bare Ru(0001), Co(CO)3(NO) adsorbed on a full inhibitor layer of (dimethylamino)trimethylsilane (bound by SiMe3(NMe2) → SiC5H14N* + ½ H2; 1.9 per nm²), 1.57 nm² cell | rev-vdW-DF2//r2SCAN+rVV10 (remark: not checked against measurements; it binds more strongly between the inhibitors) | adsorption energy of the intact molecule, negative when bound: -0.33 eV
amorphous HfO2 surface with an OH density of 6.7 nm⁻², bis(ethylcyclopentadienyl)ruthenium adsorbed on a full inhibitor layer of bis(dimethylamino)dimethylsilane (bound by SiMe2(NMe2)2 + H* → SiC4H12N* + C2H7N; 1.7 per nm²), less one molecule per cell,, 1.19 nm² cell | optB88-vdW//r2SCAN+rVV10 (remark: not checked against measurements; one patch of a glass that a learned potential made) | adsorption energy of the intact molecule, negative when bound: -1.58 eV
bare TiN(100), Mo(CO)6 adsorbed on a full inhibitor layer of ethanol (bound by EtOH → C2H5O* + ½ H2; 6.7 per nm²), less one molecule per cell,, 1.78 nm² cell | optB88-vdW//r2SCAN+rVV10 (remark: not checked against measurements) | adsorption energy of the intact molecule, negative when bound: -0.71 eV
bare (110) face of copper, MoO2Cl2 adsorbed, 1.08 nm² cell | r2SCAN+rVV10 (remark: a structure isn't fully relaxed) | adsorption energy of the intact molecule, negative when bound: -2.91 eV